Crystal  System  Functional  Remark  Result
freestanding ZrO₂ membrane with (010) faces and 6 cation layers, derived from the monoclinic P21/c polymorph  with 1 × (O replaced by 2 F) on each face per 27 Å² cell  r2SCAN+rVV10  not checked against measurements  ECN of cation layer 1 from each surface, averaged over the two sides 6.0; ECN of cation layer 2 from each surface, averaged over the two sides 6.6; ECN of cation layer 3 from each surface, averaged over the two sides 6.7
isolated slab with 5 metal-atom layers built from bulk P42/nmc Hf₀.₅Zr₀.₅O₂ in the (101) orientation  indexed on a 3.6 × 3.6 × 5.2 Å cell, Hf and Zr in alternate planes, with 5 H2O taken up on each face per 45 Å² cell  r2SCAN+rVV10  not checked against measurements; some molecules are loosely bound and turn easily; sensitive to the arrangement of H  effective coordination number in cation layer 1, counted from the surface with the higher vacuum level 6.1; effective coordination number in cation layer 2, counted from the surface with the higher vacuum level 6.3; effective coordination number in cation layer 3, counted from the surface with the higher vacuum level 6.5; effective coordination number in cation layer 4, counted from the surface with the higher vacuum level 6.5; effective coordination number in cation layer 5, counted from the surface with the higher vacuum level 6.1
isolated slab with 4 metal-atom layers built from bulk P42/nmc HfO₂ in the (101) orientation  indexed on a 3.6 × 3.6 × 5.2 Å cell, bare  r2SCAN+rVV10  not checked against measurements  ECN of cation layer 1 from each surface, averaged over the two sides 6.2; ECN of cation layer 2 from each surface, averaged over the two sides 7.1